Calculated properties

Within PET-OMAD-S (machine-learned potential), cubic cadmium selenide (#225) is found to have a Voigt–Reuss–Hill shear modulus of 30.33 GPa, a Hill-averaged Young's modulus of 78.91 GPa, a c11 of 123.9 GPa, a c12 of 37.19 GPa, a c44 of 23.80 GPa and a VRH Poisson's ratio of 0.301. When CdSe (P63mc) is measured, the shear modulus is 15 GPa (polycrystal, 298 K), the Young's modulus is 50 GPa and the Poisson's ratio is 0.37.

Within PET-OMat-S (machine-learned potential), monoclinic B6 Mo2 Ta3 W1 (#5) is found to have a Voigt–Reuss–Hill shear modulus of 189.7 GPa, a Hill-averaged Young's modulus of 466.8 GPa, a maximum phonon frequency at Γ (simulation cell) of 659.3 cm⁻¹, a mixing enthalpy with respect to Amm2 TaMoB2 and Amm2 TaWB2 of -1.787 meV/atom, a VRH Poisson's ratio of 0.231 and a longitudinal sound speed in the polycrystalline material of 6.579 km s⁻¹.

monoclinic H2 K2 Se1 (#15) was studied in PBEsol+SOC, where its Voigt–Reuss–Hill shear modulus equals 7.20 GPa, its Hill-averaged Young's modulus equals 19.00 GPa, its VRH Poisson's ratio equals 0.319, its longitudinal sound speed in the polycrystalline material equals 3.368 km s⁻¹ and its v_t (polycrystal) equals 1.735 km s⁻¹.

Within PET-OMat-S (machine-learned potential), orthorhombic Al2 Bi1 In2 P3 (#38) is found to have a Voigt–Reuss–Hill shear modulus of 29.60 GPa, a Hill-averaged Young's modulus of 75.44 GPa, a VRH Poisson's ratio of 0.274, a longitudinal sound speed in the polycrystalline material of 4.539 km s⁻¹, a v_t (polycrystal) of 2.531 km s⁻¹ and a θ_D from elastic constants of 282.1 K.

triclinic Al1 Na1 P2 S3 Se3 (#1) was studied in PET-MAD-S 1.6+D3(BJ) (machine-learned potential), where its Voigt–Reuss–Hill shear modulus equals 16.90 GPa, its Hill-averaged Young's modulus equals 42.30 GPa, its maximum phonon frequency at Γ (simulation cell) equals 532.0 cm⁻¹, its mixing enthalpy with respect to C2 NaAlP2Se6 and C2 NaAlP2S6 equals 5.246 meV/atom and its VRH Poisson's ratio equals 0.251.

Within PET-OMat-S+D3(BJ) (machine-learned potential), trigonal Pt1 S10 Sn2 Zr2 (#164) is found to have a Voigt–Reuss–Hill shear modulus of 27.21 GPa, a Hill-averaged Young's modulus of 67.16 GPa, a c11 of 144.2 GPa, a c12 of 36.49 GPa, a c13 of 13.71 GPa and a c33 of 40.38 GPa.

Within PET-MAD-S 1.6 (machine-learned potential), trigonal Ge8 Si1 Sn3 (#156) is found to have a Voigt–Reuss–Hill shear modulus of 32.00 GPa, a Hill-averaged Young's modulus of 80.61 GPa, a c11 of 99.48 GPa, a c12 of 37.99 GPa, a c13 of 25.32 GPa and a c33 of 127.2 GPa.

Within PET-OMat-S (machine-learned potential), Ni3Ag2AuIn6 (R-3) is found to have a Voigt–Reuss–Hill shear modulus of 20.88 GPa, a Hill-averaged Young's modulus of 56.62 GPa, a maximum phonon frequency at Γ (simulation cell) of 199.8 cm⁻¹, a mixing enthalpy with respect to P-3m1 NiAuIn2 and P-3m1 NiAgIn2 of 2.063 meV/atom, a VRH Poisson's ratio of 0.356 and a longitudinal sound speed in the polycrystalline material of 3.302 km s⁻¹.

tetragonal Al6 Cu1 Ir1 (#123) was studied in MACE-MPA-0 (machine-learned potential), where its Voigt–Reuss–Hill shear modulus equals 35.43 GPa, its Hill-averaged Young's modulus equals 97.28 GPa, its c11 equals 171.0 GPa, its c12 equals 109.5 GPa, its c13 equals 100.3 GPa and its c33 equals 186.9 GPa.

orthorhombic Pb8 S1 Se6 Te1 (#65) was studied in PET-OMAD-S (machine-learned potential), where its Voigt–Reuss–Hill shear modulus equals 22.31 GPa, its Hill-averaged Young's modulus equals 57.84 GPa, its VRH Poisson's ratio equals 0.296, its longitudinal sound speed in the polycrystalline material equals 3.048 km s⁻¹, its v_t (polycrystal) equals 1.641 km s⁻¹ and its θ_D from elastic constants equals 178.2 K.

Within LDA, HgSnSe (P3m1) is found to have a Voigt–Reuss–Hill shear modulus of 16.66 GPa, a Hill-averaged Young's modulus of 43.90 GPa, a c11 of 65.25 GPa, a c12 of 16.95 GPa, a c13 of 35.29 GPa and a c33 of 56.04 GPa.

Li2MgSnSe2Te2 (C2) was studied in PET-OMat-S (machine-learned potential), where its Voigt–Reuss–Hill shear modulus equals 12.43 GPa, its Hill-averaged Young's modulus equals 32.47 GPa, its VRH Poisson's ratio equals 0.306, its longitudinal sound speed in the polycrystalline material equals 3.333 km s⁻¹, its v_t (polycrystal) equals 1.761 km s⁻¹ and its θ_D from elastic constants equals 189.6 K.

Within MACE-MPA-0 (machine-learned potential), cubic C1 Ta1 Ti3 (#221) is found to have a Voigt–Reuss–Hill shear modulus of 56.22 GPa, a Hill-averaged Young's modulus of 150.1 GPa, a c11 of 222.1 GPa, a c12 of 116.0 GPa, a c44 of 58.47 GPa and a VRH Poisson's ratio of 0.335.

trigonal Pt3 Si1 Sn2 Ti3 (#156) was studied in PET-OMat-S (machine-learned potential), where its Voigt–Reuss–Hill shear modulus equals 60.34 GPa, its Hill-averaged Young's modulus equals 158.8 GPa, its c11 equals 229.8 GPa, its c12 equals 104.4 GPa, its c13 equals 97.18 GPa and its c33 equals 237.0 GPa.

rhombohedral Al1 Mo3 Nb3 Ta1 (#146) was studied in PET-OMAD-S (machine-learned potential), where its Voigt–Reuss–Hill shear modulus equals 75.30 GPa, its Hill-averaged Young's modulus equals 198.9 GPa, its c11 equals 281.7 GPa, its c12 equals 132.7 GPa, its c13 equals 141.2 GPa and its c33 equals 270.3 GPa.

tetragonal Cu2 Ru1 Zr1 (#123) was studied in PET-OMat-S (machine-learned potential), where its Voigt–Reuss–Hill shear modulus equals 74.51 GPa, its Hill-averaged Young's modulus equals 194.8 GPa, its c11 equals 245.7 GPa, its c12 equals 152.2 GPa, its c13 equals 125.1 GPa and its c33 equals 227.6 GPa.

RhAl (P4/mmm) was studied in PET-OMAD-S (machine-learned potential), where its Voigt–Reuss–Hill shear modulus equals 99.11 GPa, its Hill-averaged Young's modulus equals 253.3 GPa, its maximum phonon frequency at Γ (simulation cell) equals 328.5 cm⁻¹, its VRH Poisson's ratio equals 0.278, its longitudinal sound speed in the polycrystalline material equals 6.258 km s⁻¹ and its v_t (polycrystal) equals 3.469 km s⁻¹.

Within MACE-MPA-0 (machine-learned potential), HgIn2SnI4 (C2/m) is found to have a Voigt–Reuss–Hill shear modulus of 5.34 GPa, a Hill-averaged Young's modulus of 13.56 GPa, a maximum phonon frequency at Γ (simulation cell) of 99.57 cm⁻¹, a VRH Poisson's ratio of 0.269, a longitudinal sound speed in the polycrystalline material of 1.775 km s⁻¹ and a v_t (polycrystal) of 0.998 km s⁻¹.

Within PBE0, triclinic Al4 S1 Se5 (#1) is found to have a Voigt–Reuss–Hill shear modulus of 22.94 GPa, a Hill-averaged Young's modulus of 55.49 GPa, a maximum phonon frequency at Γ (simulation cell) of 432.7 cm⁻¹, a mixing enthalpy with respect to Cc Al2Se3 and Cc Al2S3 of 5.786 meV/atom, a VRH Poisson's ratio of 0.210 and a longitudinal sound speed in the polycrystalline material of 4.167 km s⁻¹.

Within PBEsol, YAlF6 (Fm-3m) is found to have a Voigt–Reuss–Hill shear modulus of 43.05 GPa, a Hill-averaged Young's modulus of 112.7 GPa, a c11 of 249.1 GPa, a c12 of 22.43 GPa and a c44 of 19.46 GPa.

Within PBEsol, tetragonal Ca1 S2 Sn1 (#123) is found to have a Voigt–Reuss–Hill shear modulus of 33.17 GPa, a Hill-averaged Young's modulus of 84.39 GPa, a c11 of 108.4 GPa, a c12 of 56.07 GPa, a c13 of 20.11 GPa and a c33 of 146.5 GPa.

Within PET-OMat-S (machine-learned potential), orthorhombic Cu1 Mo4 Pt3 (#35) is found to have a Voigt–Reuss–Hill shear modulus of 107.5 GPa, a Hill-averaged Young's modulus of 281.7 GPa, a VRH Poisson's ratio of 0.310, a longitudinal sound speed in the polycrystalline material of 5.235 km s⁻¹, a v_t (polycrystal) of 2.745 km s⁻¹ and a θ_D from elastic constants of 370.4 K.

tetragonal Ag2 Zn1 Zr2 (#139) was studied in PET-MAD-S 1.6 (machine-learned potential), where its Voigt–Reuss–Hill shear modulus equals 26.13 GPa, its Hill-averaged Young's modulus equals 71.92 GPa, its c11 equals 107.0 GPa, its c12 equals 90.87 GPa, its c13 equals 85.68 GPa and its c33 equals 134.8 GPa.

Within WC, BaHSI (P63mc) is found to have a Voigt–Reuss–Hill shear modulus of 5.63 GPa, a Hill-averaged Young's modulus of 15.40 GPa, a c11 of 28.04 GPa, a c12 of 21.29 GPa and a c13 of 12.24 GPa.